Calculated properties

| Compound | Symmetry | Theory | Softest optical mode frequency at q = 0 in GGA-PBEsol (negative if unstable) [cm^-1] | Highest zone-centre vibrational frequency in PBEsol neglecting LO–TO splitting [cm^-1] | Lowest phonon frequency at cell-doubling q-points (PBEsol, negative if imaginary) [cm^-1] | PBEsol minimum phonon frequency ω_min (negative if imaginary, otherwise set to 0) [cm^-1] | ω_max (PBEsol phonons) [cm^-1] | Centroid of the PBEsol phonon density of states [cm^-1] |
|---|---|---|---|---|---|---|---|---|
| IrW | P2/m | PBEsol, harmonic | 41 | 228 | 23 | 0 | 229 | 150 |